Simulation summary

Compound, Theory, Remark, Barrier to cross the sheet from its most stable binding site [eV]
single Zr atom on free-standing monolayer 1H-MoTe2 with one Te of the top layer substituted by O, r2SCAN+rVV10, "not checked against measurements; assumes that the spin changes freely; at its deepest site the atom has taken the place of one Mo, which it pushed off", 4.27
one Mo atom on free-standing pristine monolayer 1T-SnS2, r2SCAN+rVV10, not checked against measurements; assumes that the spin changes freely; a lower state that displaces an atom of the sheet isn't counted, 2.09
one vanadium atom on free-standing monolayer 1H-MoTe2 with one molybdenum vacancy, RPBE on r2SCAN+rVV10 geometries, not checked against measurements; leaving the opening costs more, 6.27
single Y atom on free-standing monolayer 1H-MoSe2 with one Se of the top layer substituted by O, RPBE on r2SCAN+rVV10 geometries, not checked against measurements; assumes that the spin changes freely, 2.37